{"compound": "NiCuSn4", "space_group": "P4/mmm, tetragonal", "method": "optB88-vdW", "density of states within about 0.4 eV of the Fermi energy [states/eV per atom]": 0.406}